Calculated properties

Within optB88-vdW//rev-vdW-DF2, Ru(PF3) adsorbed on the Al/Ru-terminated RuAl(110) surface (remark: the same calculation in rev-vdW-DF2 missed its lab check) is found to have a formation energy referenced to solid Ru and gas-phase HF, PH3 and H2 of -1.56 eV.
SiH2Br adsorbed on the Si-terminated HfSi(210) surface (b < c < a) was studied in rev-vdW-DF2 (remark: this method missed its lab check), where its formation energy w.r.t. SiH4(g) + HBr(g) + H2(g) equals -2.23 eV.
NH2NH adsorbed on CH2CHCHCH2-precovered Mo(110) with 1.8 CH2CHCHCH2 per nm² (1.12 nm² cell) was studied in RPBE//rev-vdW-DF2 (remark: the same calculation in rev-vdW-DF2 missed its lab check on clean surfaces; the layer has a lower arrangement that the search missed), where its formation energy relative to NH3(g) and H2(g) equals 0.99 eV and its ΔΔE_ads vs. clean surface (positive = weaker binding) equals 0.43 eV.
a silicon monovacancy near the interface of Si3N4 with the (001) face of silicon (3.8 Å into the Si from interface 1, at a site bonded to 4 Si, Fermi level at the VBM of Si, against Si) was studied in HISS (remark: one site in one model; the defect moves or rebonds away from this site; includes a wider rearrangement of the stack; not converged with the cell's size; not checked against measurements), where its formation energy, charge state -2 equals 5.49 eV.
NH2 adsorbed on CH2CHCH2-precovered Ru(0001) with 2.9 CH2CHCH2 per nm² (1.02 nm² cell) was studied in RPBE//rev-vdW-DF2 (remark: the same calculation in rev-vdW-DF2 missed its lab check on clean surfaces), where its formation energy relative to NH3(g) and H2(g) equals 0.14 eV and its ΔΔE_ads vs. clean surface (positive = weaker binding) equals 0.32 eV.
Within r²SCAN, interstitial H near the interface of ZrO2/SiO2 on Si(001) (2.4 Å into the amorphous ZrO2 from interface 2, the first interface of SiO2 with ZrO2, bonded to 1 O at charge +1, bonded to 2 Zr at charge -1, Fermi level at the VBM of Si, against H2 molecules) (remark: one site in one model; not converged with the cell's size; not checked against measurements) is found to have a formation energy, charge state +1 of -0.29 eV.
O_i close to the Si(001)–Si2N2O boundary (3.8 Å into the Si from interface 2, bonded to 2 Si at charge 0, Fermi level at the VBM of Si, against O2 molecules) was studied in r²SCAN (remark: one site in one model; not checked against measurements), where its formation energy, charge state 0 equals -3.24 eV.
indium on the phosphorus site near the Al2O3/indium-terminated InP(001) interface (7.8 Å into the InP from interface 2, the lower cation-terminated (001) face of InP against Al2O3, at a site bonded to 4 In, Fermi level at the VBM of InP, against tetragonal In and black P) was studied in HISS (remark: one site in one model; includes a wider rearrangement of the stack; a hybrid's energy for a metal is a doubtful reference; not checked against measurements), where its formation energy, charge state +3 equals 1.78 eV.
an O vacancy near the interface of nitrided SiO2 on 4H-SiC(11-20) (0.6 Å into the amorphous SiO2 from interface 1, at a site bonded to 2 Si, Fermi level at the VBM of 4H-SiC, against O2 molecules) was studied in HSE06 (remark: one site in one model; not checked against measurements), where its formation energy, charge state +2 equals 5.34 eV, its formation energy, charge state +1 equals 5.67 eV, its formation energy, charge state 0 equals 5.83 eV and its formation energy, charge state -1 equals 10.62 eV.
Within rev-vdW-DF2, NiCl adsorbed on Ni-terminated δ-Ni2Si(100) (axes b < a < c) precovered with 5.7 Cl per nm² (1.05 nm² cell) (remark: this method missed its lab check on clean surfaces; an adsorbed state may be short-lived) is found to have a formation energy with Ni(s), HCl(g) and H2(g) as reference states of -1.01 eV and a ΔΔE_ads vs. clean surface (positive = weaker binding) of 0.33 eV.
Within r²SCAN, a near-interfacial O vacancy in the HfO2/GaAs(001) heterostructure (Ga-terminated substrate) (2.3 Å into the amorphous HfO2 from interface 2, the lower cation-terminated (001) face of GaAs against HfO2, at a site bonded to 3 Hf, Fermi level at the VBM of GaAs, against O2 molecules) (remark: one site in one model; the defect moves or rebonds away from this site; not converged with the cell's size; a lower structure may be missing; not checked against measurements) is found to have a formation energy, charge state +2 of 2.78 eV.
Ge on Si's site near the interface of HfO2/SiO2 on Si(001) (1.2 Å into the amorphous SiO2 from interface 2, the first interface of SiO2 with HfO2, at a site bonded to 4 O, Fermi level at the VBM of Si, against Ge and Si) was studied in r²SCAN (remark: one site in one model; includes a wider rearrangement of the stack; not checked against measurements), where its formation energy, charge state -1 equals 4.74 eV and its formation energy, charge state -2 equals 4.50 eV.